Simulation summary

Within HSE06, SrV8O20 (P2) is found to have an E_form of -2.51 eV/atom.

Within PBE, Zn2 Zr3 (#136) is found to have a bulk elastic modulus of 99 GPa.

Within HSE06, Ba2 K2 O12 W3 (#5) is found to have a calculated direct band gap of 6.08 eV.

Nb3 S2 Ta1 (#99) was studied in r2SCAN+rVV10, where its E_form equals -0.79 eV/atom.